First-principles data

According to hybrid DFT (HSE06), neutral Ag on the Al site (site 4 of 4) in trigonal AgCuAl4 (P3m1) (24-atom simulation cell, with respect to the elemental phases) (remark: doubtful: it includes the strain energy of another functional's geometry) has a defect formation energy of 0.20 eV.
According to DFT (PBEsol), a film with its surfaces parallel to the (010) planes of VHf3NbC5 (slab thickness of about 9 Å, indexed in the ordered cell, Nb atoms nearest the surface replaced with Ti) has a density of states within about 0.2 eV of the Fermi level of 0.315 states/eV per atom.
At the HSEsol level, orthorhombic KNbO3 (Amm2) shows a calculated band gap of 3.51 eV.
At the SCAN+rVV10 level, Y-site Eu (site 2 of 4) in rhombohedral Ba3Y4O9 (R3) (site fraction 1/8) (remark: doubtful: it includes the strain energy of another functional's geometry) shows a substitution energy of 2.13 eV.